DFT results

S substituting for Si at the CoSi₂(001)/Si(001) interface with a half monolayer of Co, sheet concentration of 1.69×10¹⁴ atoms/cm² / DFT-r2SCAN (remark: another sort of site lies lower; the contact is strongly strained; a lone dopant may differ; an idealized interface; this method failed its lab check) / energy on the substitutional site in the interior of Si relative to the main interface site: 1.46 eV / relative energy (Si site in the 7th atomic layer of Si vs. main interface site): 1.38 eV / energy for Si-site substitution in the third atomic layer of Si with respect to the main interfacial site: 0.67 eV / energy change on moving the impurity from the main interface site to a substitutional site in the second atomic layer of Si: 0.35 eV / relative energy E_rel on a lattice site in the 1st atomic plane of Si (main interface site taken as zero): 0.16 eV / energy of an interstitial at the interface relative to the main interface site: -0.03 eV
substitutional As on the Si site at the PtSi(110)/Si(111) interface, sheet concentration of 1.3×10¹⁴ atoms/cm² / DFT-r2SCAN (remark: a nearly equal site gives another shift; an idealized interface; this method failed its lab check) / energy on the substitutional site in the interior of Si relative to the main interface site: 0.46 eV / relative energy ΔE (Si site, Si atomic layer 6, main interface site = 0): 0.40 eV / energy for Si-site substitution in the third atomic layer of Si with respect to the main interfacial site: 0.28 eV / energy change on moving the impurity from the main interface site to a substitutional site in the second atomic layer of Si: 0.09 eV / relative energy E_rel on a lattice site in the 1st atomic plane of Si (main interface site taken as zero): 0.00 eV / E(Si site, bulk PtSi) − E(main interface site): 1.10 eV
substitutional Al on the Si site at the ZrSi₂(010)/Si(001) interface, sheet concentration of 1.69×10¹⁴ atoms/cm² / DFT-HSE06 (remark: the contact is strongly strained; an idealized interface; the same calculation in r2SCAN failed its lab check) / energy on the substitutional site in the interior of Si relative to the main interface site: 1.42 eV / energy for Si-site substitution in the third atomic layer of Si with respect to the main interfacial site: 0.72 eV / solute energy relative to the main interface site (substituted for Si, second atomic layer on the ZrSi₂ side): 0.00 eV / E(Si site, bulk ZrSi₂) − E(main interface site): -0.04 eV
Bi_Si at the GaP/Si(001) heterointerface, sheet concentration of 1.69×10¹⁴ atoms/cm² / DFT-HSE06 / energy on the substitutional site in the interior of Si relative to the main interface site: -0.04 eV / energy for Si-site substitution in the third atomic layer of Si with respect to the main interfacial site: 0.01 eV / energy change on moving the impurity from the main interface site to a substitutional site in the second atomic layer of Si: 0.00 eV
Sc substituting for Ni at the NiSi(001)/Si(001) interface, sheet concentration of 1.12×10¹⁴ atoms/cm² / DFT-r2SCAN (remark: another sort of site lies lower; a nearly equal site gives another shift; the contact is strongly strained; an idealized interface; this method failed its lab check) / E(Si site, bulk NiSi) − E(main interface site): 1.66 eV
Ge_Al or Ge_Ga at the Al₀.₅Ga₀.₅As/GaAs(001) interface, sheet concentration of 1.56×10¹⁴ atoms/cm² / DFT-r2SCAN / E(Al site, bulk Al₀.₅Ga₀.₅As) − E(main interface site): 0.08 eV / E(Ga site, bulk Al₀.₅Ga₀.₅As) − E(main interface site): -0.02 eV
P in place of Ge or Si at the interface of SiO2 on Si0.5Ge0.5(001), 1.62×10¹⁴ per cm² / DFT-r2SCAN (remark: energies inside the oxide are probably several eV too high; an idealized interface; this method failed its lab check) / E(Si site, bulk Si₀.₅Ge₀.₅) − E(main interface site): 0.34 eV / E(Ge site, bulk Si₀.₅Ge₀.₅) − E(main interface site): 0.25 eV / E(Ge site, 6th atomic layer of Si₀.₅Ge₀.₅) − E(main interface site): 0.26 eV / E(Ge site, Si₀.₅Ge₀.₅ atomic layer 3) − E(main interface site): 0.32 eV / solute energy relative to the main interface site (substituted for Ge, second atomic layer on the Si₀.₅Ge₀.₅ side): 0.00 eV / solute energy relative to the main interface site (substituted for Si, second atomic layer on the Si₀.₅Ge₀.₅ side): 0.18 eV
Cu_i at the NiSi(101)/Si(111) interface, sheet concentration of 1.95×10¹⁴ atoms/cm² / DFT-HSE06 (remark: another sort of site lies lower; a lone dopant may differ; an idealized interface; the same calculation in r2SCAN failed its lab check) / E(interstitial in Si interior) − E(main interface site): 1.83 eV / energy of an interstitial at the interface relative to the main interface site: 0.00 eV / interstitial energy in the NiSi interior with respect to the main interface site: 1.90 eV